trigonal VMoC2 [P-3m1, #164], (10-10)-oriented surface, film 5.0 angstroms in thickness
functional: LDA
work function: 4.69 eV

hexagonal Sn2Al3ZnCa3 [P-62m, #189], (10-10)-oriented surface, film 6.3 angstroms in thickness
functional: HSE
work function: 3.51 eV

orthorhombic PdZrGe [Pnma, #62], (001)-oriented surface, film 3.8 angstroms in thickness
functional: GGA-PBEsol
work function: 3.61 eV

BaSrAu4, (100) film, about 7 Å thick ({11-20} on the underlying hexagonal axes), with Ag for the outermost Au
functional: HSE
work function: 3.18 eV

ScNiSn [P-62m], (10-10) surface, 6.2 Å film
functional: HSE
work function: 3.70 eV

rhombohedral antimony monophosphide (SbP) [R3m, #160], sheet, 5-layer stack
functional: PBEsol+D3(BJ)
remark: doubtful
work function: 3.86 eV

Al2Mo2Ti, (100) film, thickness ≈ 10 Å, indices referred to the ordered cell, Co substituted for the outermost Al
functional: BEEF-vdW
work function: 4.42 eV

tetragonal SnPt4 [I4/m, #87], (110)-oriented surface, film 8.9 angstroms in thickness
functional: HSE
work function: 4.97 eV